Simulation summary

(2×1)-reconstructed Si(100) surface with one H per dimer atom, to which 5.1 HF per nm² are then added, recoil ejection of SiF3 from the surface, SiF3 group with 1 Si–Si back-bond and its Si at 1.48 Å below the outermost atom, launched as a whole along the outward normal, 1.18 nm² surface cell, T = 0 K; r²SCAN molecular dynamics (remark: not checked against measurements); residual outward E_trans of escaped SiF3 (est., E_recoil = 5.412 eV) 0.03 eV; residual outward E_trans of escaped SiF3 (est., E_recoil = 5.71 eV) 0.27 eV; residual outward E_trans of escaped SiF3 (est., E_recoil = 6.037 eV) 0.78 eV